| crystal | symmetry | case | functional | remark | result |
|---|---|---|---|---|---|
| the gas-phase dissociative ionization e⁻ + IrCp2 → IrCp + Cp⁺ + 2 e⁻ | - | - | r2SCAN-D4//ωB97X-D3(BJ) | not checked against measurements | thermochemical threshold energy at 0 K 12.62 eV |
| decomposition of surface-bound CO₂ to surface-bound CO and O on Mo(110) with 5.3 coadsorbed C atoms per nm² | - | slab cell with a surface area of 1.12 nm² | harmonic transition-state theory on r2SCAN+rVV10//rev-vdW-DF2 | the same calculation in rev-vdW-DF2 missed its lab check on clean surfaces' barriers; the surface itself rearranges; the layer has a lower arrangement that the search missed | log10 of the forward rate constant in s⁻¹ (200 °C) 7.0; log10 of the forward rate constant in s⁻¹ (300 °C) 8.2; log10 of the forward rate constant in s⁻¹ (400 °C) 8.9 |
| amorphous In-Ga-Zn oxide (In:Ga:Zn = 4:1:1) | - | H atom (neighbours In at 1.86 Å (which has 5 O), In at 1.90 Å (5 O); nearest O at 2.35 and 2.46 Å) at an O vacancy holding one H (charge 0; as H on metal; the missing O was bonded to 3 In and 1 Ga; nearest metals In at 1.8 Å, In at 1.9 Å, In at 2.5 Å, In at 3.3 Å and In at 3.4 Å) | LAK on r2SCAN geometries | not checked against measurements; a learned potential made the glass; it may ionize in a larger cell; this form is never the stable one in HSE06 | isotropic ¹H hyperfine coupling 14 MHz; principal ¹H hyperfine value (smallest in size) 12.8 MHz; principal ¹H hyperfine value (middle in size) 13.5 MHz; principal ¹H hyperfine value (largest in size) 15.8 MHz |
| an N vacancy near the interface of Si3N4 on the polar faces of Al0.25Ga0.75N | - | 5.9 Å into the Al0.25Ga0.75N from interface 2, the N face, (000-1), of Al0.25Ga0.75N against Si3N4, total charge +2, reaction: H in the N vacancy → the vacancy + H on a nearby anion | HSE06 + transition-state theory with a kT/h prefactor | one path at one site in one model; not checked against measurements | log10 of the zero-point-corrected forward rate per second (at 125 °C) -15.8; log10 of the zero-point-corrected forward rate per second (at 400 °C) -3.8; log10 of the zero-point-corrected reverse rate per second (at 125 °C) -9.8; log10 of the zero-point-corrected reverse rate per second (at 400 °C) -0.3 |
| amorphous SiO₂ surface bearing 4.1 OH groups per nm² | - | reaction O-[C3H9Si]* + WCl5 → O-WCl4* + [C3H9Si]Cl at a full inhibitor layer of (dimethylamino)trimethylsilane (bound by SiMe3(NMe2) + H* → SiC3H9* + C2H7N; 2.8 per nm²), less one molecule per cell,, surface cell area 1.45 nm², p = 10 Pa | transition-state theory on r2SCAN+rVV10 | not checked against measurements; an unconfirmed saddle; one patch of a glass that a learned potential made; the slab has a lower form; with estimated vibrations | log10 of the net rate per site in s⁻¹, ignoring competing reactions (250 °C) -9.8; log10 of the net rate per site in s⁻¹, ignoring competing reactions (400 °C) -7.7; log10 of the net rate per site in s⁻¹, ignoring competing reactions (550 °C) -6.3 |
| the gas-phase dissociation H2O2 → OH + OH | - | parent molecule: hydrogen peroxide | ωB97M-V//ωB97X-D3(BJ) | not checked against measurements | bond dissociation energy at 0 K 2.07 eV |
| cadmoselite (CdSe) | - | Tiᵢ | DD-RSH-CAM | a lower state may be missing; this method missed its lab check on levels | emission width at 300 K (electron capture at charge +3) 0.34 eV |
| F_O in low-density a-InGaZnO₄ (4.75 g/cm³) | - | O position with first-shell Ga at 1.86, 1.89 Å and In at 2.23 Å in the undefected host, EF at the CB minimum, (1/2)F₂ and (1/2)O₂ as energy references | r2SCAN | a learned potential made the glass; not checked against measurements; one site in one model | formation energy (charge +1) -0.82 eV; formation energy (charge -1) 0.27 eV |
| one Al atom on free-standing monolayer h-BN with a single B vacancy, at 4% biaxial tension | - | - | RPBE on r2SCAN+rVV10 geometries | the same calculation in r2SCAN+rVV10 missed its lab check | binding energy (at its deepest site, against the free atom, positive if bound) 10.77 eV; energy relative to an adatom on the pristine sheet (at its deepest site) -10.78 eV |
| lone indium adatom on suspended monolayer 1H-TaS₂ with a tantalum monovacancy | - | - | r2SCAN+rVV10 on rev-vdW-DF2 geometries | this method missed its lab check; noisy, as this method makes the sheet falsely magnetic | binding energy (at its deepest site, against the free atom, positive if bound) 5.15 eV; energy relative to an adatom on the pristine sheet (at its deepest site) -2.11 eV |
| gaseous Co(tmeda) | - | name: (tetramethylethylenediamine)cobalt | PBE0-D3(BJ)//ωB97X-D3(BJ) | not checked against measurements; a ground state's spin is unsure; not a one-electron transition, so may not be a spectrum's first strong band | vertical ionization energy 4.58 eV |
| OH adsorbed at the bare (100) face of cubic TaN, distorted | - | molecular adsorption, coverage 0.65 nm⁻² | rev-vdW-DF2 | the thin slab distorts; the surface is metastable, as it has a lower form | shortest bond from adsorbate O to surface Ta 1.95 Å |
| gas-phase ligand exchange Pt(MeCp)(CH3)3 + SiH3N(CH3)2 → Pt(N(CH3)2)(MeCp)(CH3)2 + SiH3CH3 | - | - | ωB97X-D3(BJ) | - | reaction entropy at 298 K and 1 bar -46.3 J/(mol K); zero-point contribution to the reaction enthalpy -0.3 kJ/mol |
| gaseous RhF(CO)3 | - | name: tricarbonylfluororhodium | ωB97X-D3(BJ) | - | Rh-F distance 1.953 Å; shortest Rh-C distance (center to ligand) 1.851 Å; longest Rh-C distance (center to ligand) 1.958 Å; smallest C-Rh-C angle 92 degrees; largest C-Rh-C angle 175 degrees; smallest C-Rh-F angle 88 degrees |
| gas-phase reaction W(NEtMe)6 + H2O → W(NEtMe)5(OH) + HNEtMe | - | - | PBE0-D3(BJ) | - | magnitude of the transition state's imaginary frequency 200 cm-1; O-H distance in the transition state (breaking bond) 1.321 Å; W-N distance in the transition state (breaking bond) 2.497 Å; N-H distance in the transition state (forming bond) 1.129 Å; W-O distance in the transition state (forming bond) 2.807 Å |
| short-circuited Rh(111)/Pca2_1-ZrO₂(001)/Rh(111) heterostructure | - | 8 cation planes thick, fcc Rh strained to fit the film, abrupt single-domain model, polarization counted from cubic fluorite, at the interface that the polarization points toward | r2SCAN+rVV10 | not checked against measurements | distance from the film's outermost cations to the electrode's first plane 2.45 Å; buckling of the electrode's first plane 0.38 Å; Bader charge of the nearer half of the electrode -1.91 e/nm²; mean Bader charge of the film's outermost O -1.23 e; greatest height of the film's O beyond its outermost cations 0.35 Å |
| amorphous HfO₂ surface bearing 6.7 OH groups per nm² | - | reaction CH3S* + H* → MeSH at a full inhibitor layer of methanethiol (bound by MeSH + OH* → CH3S* + H2O; 3.3 per nm²), in-plane cell area 1.19 nm² | transition-state theory on rev-vdW-DF2//r2SCAN+rVV10 | r2SCAN+rVV10 missed its lab check on layers' densities and losses; an unconfirmed saddle; one patch of a glass that a learned potential made; with estimated vibrations | log10 of the net rate per site in s⁻¹, ignoring competing reactions (150 °C) -4.6; log10 of the net rate per site in s⁻¹, ignoring competing reactions (250 °C) -0.5; log10 of the net rate per site in s⁻¹, ignoring competing reactions (350 °C) 2.3; log10 of the net rate per site in s⁻¹, ignoring competing reactions (450 °C) 4.3 |
| α-Al₂O₃ | R3̄c, No. 167 | Sn(Al), [defect] = 1×10²⁰ cm⁻³, q = -1, ignoring scattering from mobile carriers | r2SCAN + T-matrix and Boltzmann transport | this method missed its lab check on dopants that give free carriers; the defect's scattering is probably a little low | mean phonon-defect scattering rate from the force-constant change alone (2 THz) 0.80 ns⁻¹; mean phonon-defect scattering rate from the force-constant change alone (3 THz) 3.9 ns⁻¹; mean phonon-defect scattering rate from the force-constant change alone (4 THz) 12 ns⁻¹; mean phonon-defect scattering rate from the force-constant change alone (6 THz) 130 ns⁻¹; mean phonon-defect scattering rate from the force-constant change alone (8 THz) 180 ns⁻¹; mean phonon-defect scattering rate from the force-constant change alone (12 THz) 230 ns⁻¹ |
| gas-phase dissociation SiMe2Cl → SiMe2 + Cl | - | - | PBE0-D3(BJ)//ωB97X-D3(BJ) | not checked against measurements | bond dissociation energy at 0 K 3.97 eV |
| reaction Rh(acac)(CO)2* → Rh(CH3C(O)CHC(CH2)O)(CO)2* + H* on Rh(111) precovered with 10.2 O per nm² | - | 1.57 nm² cell, acac: acetylacetonate | r2SCAN+rVV10//rev-vdW-DF2 | the same calculation in rev-vdW-DF2 missed its lab check on clean surfaces' barriers; the slab's lower magnetic state isn't used; it binds differently on the clean surface | energy of the transition state less that on the clean surface, both relative to the gas 3.78 eV |
| beta-Si₃N₄ | P6₃/m, No. 176 | C(N), N site, CN = 3 (Si), d_avg = 1.73 Å, M = 1 μB (q = 0), 0 μB (q = -1), metastable at q = -1 | DD-r2SCAN | - | transition level above valence band (0/-1) 3.13 eV; transition level below conduction band (0/-1) 3.82 eV |
| gaseous Ga(CF3)3 | - | name: tris(trifluoromethyl)gallium | ωB97X-D3(BJ) | - | zero-point energy 1.122 eV |
| isolated neutral Cs–Pt atom pair | - | lowest-lying state found, rV(r)/(Z_1Z_2) in atomic units | scalar-relativistic r2SCAN | not checked against measurements | screening function (0.4 Å apart) 0.0583; screening function (0.45 Å apart) 0.0458; screening function (0.5 Å apart) 0.0368; screening function (0.6 Å apart) 0.0246; screening function (0.7 Å apart) 0.0166; screening function (0.8 Å apart) 0.0114 |
| P21/c HfO₂ co-doped with 6.25% Y on the cation sublattice and 3.12% F on the anion sublattice | - | unstressed, disorder represented by a single Hf₃₀Y₂O₆₂F₂ quasirandom cell | r2SCAN+rVV10 | - | monoclinic angle 99.2 degrees; volume per cation site 34.70 Å³ |